DFT results

Compound & Case & Functional & Remark & Result \\
\hline
perovskite BaTiO3 with 6 Ca for Ba in 8 formula units & one quasi-random cell, stress-free, space group P42mc, pseudocubic axes a ≤ b ≤ c & r²SCAN+rVV10 & not checked against measurements; the perovskite cell's tilts and polarity may come from its cation order & average M–X–M angle between connected octahedra 159.2 ° \\
perovskite modification of LaYO3 & Pnma, stress-free, axes a_pc ≤ b_pc ≤ c_pc & LDA & not checked against measurements & average M–X–M angle between connected octahedra 139.0 °; largest deviation of α, β or γ from 90° 1.9 ° \\